## Ag2FBr in P4/nmm
GGA-PBE results
mean F-site bond distance (CN = 6): 2.648 Å